Computed values

formula & space group & case & theory & remark & result & measured \\
\hline
cubic Au4 In1 Sr1 & F-43m, cubic & K incorporated on the Sr sublattice, 12.5% K substitution & r2SCAN & - & optical reflectivity at a wavelength of 589 nm 66.21 %; index of refraction at 589 nm 1.956; k at 589 nm 3.797; index of refraction at 193 nm 1.237; k at 193 nm 1.492 & - \\
FrCuF3 & I4/mcm & Au substituting for Cu, 1 in 6 & EV93 & - & optical reflectivity at a wavelength of 589 nm 0.883 %; index of refraction at 589 nm 1.040; k at 589 nm 0.188; index of refraction at 193 nm 1.699; k at 193 nm 0.127 & - \\
monoclinic Ba4 S12 Sn3 Te1 & Pm, monoclinic & - & HSE06 & doubtful: the result may have an error that comes from the set-up or the analysis & optical reflectivity at a wavelength of 589 nm 27.53 %; index of refraction at 589 nm 3.208; k at 589 nm 0.023 & - \\
trigonal Si1 W2 & P-31m, trigonal & - & r2SCAN & - & optical reflectivity at a wavelength of 589 nm 49.50 %; index of refraction at 589 nm 4.481; index of refraction at 193 nm 1.610; k at 193 nm 2.651 & - \\
tetragonal Ag5 Rh4 & I4/mmm, tetragonal & - & SOGGA & - & optical reflectivity at a wavelength of 589 nm 68.64 %; index of refraction at 589 nm 2.525; k at 589 nm 4.447; index of refraction at 193 nm 0.931; k at 193 nm 1.452 & - \\
TaNb2B4 & Immm & - & PBEsol & - & optical reflectivity at a wavelength of 589 nm 47.70 %; index of refraction at 589 nm 3.027; k at 589 nm 2.633; index of refraction at 193 nm 2.121; k at 193 nm 1.994 & - \\
rock salt HgS & Fm-3m, cubic & - & PBEsol & - & optical reflectivity at a wavelength of 589 nm 38.36 %; index of refraction at 589 nm 4.129; index of refraction at 193 nm 1.133; k at 193 nm 1.476 & HgS (cinnabar, P3121): refractive index = 2.854 (at 589 nm) \\
orthorhombic ordered Zn0.5Cd0.5Se & Pmn21, orthorhombic & - & revTPSS & doubtful: the k-mesh, or the interpolation on it, may be too coarse & optical reflectivity at a wavelength of 589 nm 22.94 %; index of refraction at 589 nm 2.818; k at 589 nm 0.225 & - \\
orthorhombic Al1 Ga2 Hf1 Ni1 Ru2 Ti2 & Amm2, orthorhombic & - & MVS & - & optical reflectivity at a wavelength of 589 nm 56.14 %; index of refraction at 589 nm 3.946; k at 589 nm 3.394; index of refraction at 193 nm 1.337; k at 193 nm 2.148 & - \\
monoclinic Be1 Cu1 Se1 Te1 & Cc, monoclinic & - & PBEsol & - & optical reflectivity at a wavelength of 589 nm 7.919 %; index of refraction at 589 nm 1.486; k at 589 nm 0.524; index of refraction at 193 nm 2.078; k at 193 nm 2.085 & - \\
monoclinic O3 Se8 Te1 & C2, monoclinic & - & M06-2X & - & optical reflectivity at a wavelength of 589 nm 22.22 %; index of refraction at 589 nm 2.783; k at 589 nm 0.000; index of refraction at 193 nm 2.660; k at 193 nm 2.928 & - \\
tetragonal Bi1 Ga1 Sn6 & P4/mmm, tetragonal & - & r2SCAN & - & optical reflectivity at a wavelength of 589 nm 83.20 %; index of refraction at 589 nm 2.098; k at 589 nm 6.351; index of refraction at 193 nm 0.193; k at 193 nm 2.098 & - \\
tetragonal Nb1 Si2 Ti2 & P4/mbm, tetragonal & - & r2SCAN & - & optical reflectivity at a wavelength of 589 nm 50.07 %; index of refraction at 589 nm 3.433; k at 589 nm 2.802; index of refraction at 193 nm 2.018; k at 193 nm 2.492 & - \\
tetragonal Ga3 Hf1 Ni4 & P4/mmm, tetragonal & - & r2SCAN & - & optical reflectivity at a wavelength of 589 nm 46.70 %; index of refraction at 193 nm 1.579; k at 193 nm 2.292 & - \\
wurtzite GaN & - & Hf incorporated on the Ga sublattice, 1 in every 18 substituted & r2SCAN & - & optical reflectivity at a wavelength of 589 nm 11.34 %; index of refraction at 589 nm 2.014; k at 589 nm 0.046; index of refraction at 193 nm 2.792 & - \\
cubic Al1 N1 Y3 & Pm-3m, cubic & - & MGGAC & - & optical reflectivity at a wavelength of 589 nm 50.84 %; index of refraction at 589 nm 3.028; k at 589 nm 2.901; index of refraction at 193 nm 1.558; k at 193 nm 1.692 & - \\
Mn7CrCo4Ge4 & P-43m & - & PBEsol & doubtful & optical reflectivity at a wavelength of 589 nm 66.01 %; index of refraction at 589 nm 4.843; k at 589 nm 4.780; index of refraction at 193 nm 1.722; k at 193 nm 1.951 & - \\
Ta2TiNb3Pt2 & C2 & - & r2SCAN & - & optical reflectivity at a wavelength of 589 nm 64.66 %; index of refraction at 589 nm 3.994; k at 589 nm 4.503; index of refraction at 193 nm 1.783; k at 193 nm 2.606 & - \\
cubic Al8 Pt3 Ru5 & Pm-3m, cubic & - & PBEsol & doubtful & optical reflectivity at a wavelength of 589 nm 48.46 %; index of refraction at 589 nm 2.766; k at 589 nm 2.699 & - \\
trigonal N3 Nb1 Ta1 V1 & P3m1, trigonal & C incorporated on the N sublattice (next to 3 Nb and 3 Ta), 16.7% C substitution & revTPSS & - & optical reflectivity at a wavelength of 589 nm 47.84 %; index of refraction at 589 nm 4.490; k at 589 nm 2.071; index of refraction at 193 nm 2.387; k at 193 nm 2.496 & - \\
Sc2NiPtCu2Sn2 & P-4m2 & - & PBEsol & doubtful & optical reflectivity at a wavelength of 589 nm 53.94 %; index of refraction at 589 nm 2.786 & - \\
V2AuS4 & Imm2 & - & r2SCAN & - & optical reflectivity at a wavelength of 589 nm 45.89 %; index of refraction at 589 nm 3.280; index of refraction at 193 nm 1.697; k at 193 nm 2.041 & - \\
cubic Pb1 Se4 Zn3 & Pm-3m, cubic & - & optB88-vdW & - & optical reflectivity at a wavelength of 589 nm 50.90 %; index of refraction at 589 nm 3.402; k at 589 nm 2.887; index of refraction at 193 nm 1.094; k at 193 nm 1.832 & - \\
monoclinic As3 Sr1 & C2/m, monoclinic & - & PBEsol & - & optical reflectivity at a wavelength of 589 nm 46.16 %; index of refraction at 589 nm 4.438; k at 589 nm 1.844; index of refraction at 193 nm 1.343; k at 193 nm 2.236 & - \\